Simulation summary

LuRu3B2 [P6/mmm, No. 191] was studied in GGA-PBEsol, where its shear modulus equals 118 GPa and its Young's modulus equals 305 GPa.
Within r²SCAN+rVV10, valentinite (Sb2O3) is found to have a shear modulus of 29.9 GPa and a Young's modulus of 69 GPa.
Within GGA-PBEsol, TbSc4S5 [I4/m, No. 87] is found to have a shear modulus of 55 GPa and a Young's modulus of 140 GPa.
L12 LiAl3 was studied in r²SCAN, where its shear modulus equals 50 GPa and its Young's modulus equals 121 GPa.